Simulation summary

LAK on r2SCAN geometries gives an O atom (bonded to 2 Ga and 2 Zn; 3.91 Å from the defect) at an O vacancy holding one H (charge -1; as H on metal; the missing O was bonded to 2 In and 2 Ga; nearest metals Ga at 1.8 Å, In at 2.4 Å, Ga at 2.5 Å, In at 3.1 Å and In at 3.3 Å) in a-In–Ga–Zn–O with cation ratio In:Ga:Zn = 2:3:1 (remark: such values missed their lab check; a learned potential made the glass; it may ionize in a larger cell; metals trap two of the electrons, and in HSE06 such forms are almost never as stable as charge +1) a quadrupole coupling C_Q of ¹⁷O of 3.74 MHz.

r²SCAN gives an O atom (of a hydroxyl; neighbours Zn at 2.02 Å (which has 4 O), Zn at 2.06 Å (4 O), Zn at 2.07 Å (2 O); H at 1.017 Å; 1.02 Å from the defect) at interstitial H (charge -1; as a hydroxyl; nearest metals Zn at 2.5 Å, Zn at 2.5 Å, Zn at 2.6 Å, Zn at 2.6 Å and Zn at 2.9 Å) in amorphous Ga-Zn oxide (Ga:Zn = 1:5) (remark: such values missed their lab check; a learned potential made the glass; it may ionize in a larger cell; metals trap two of the electrons, and in HSE06 such forms are almost never as stable as charge +1; includes a lasting rearrangement of the glass; the sign means little, as η is near 1) a quadrupole coupling C_Q of ¹⁷O of 2.66 MHz and a field-gradient asymmetry η of 0.90.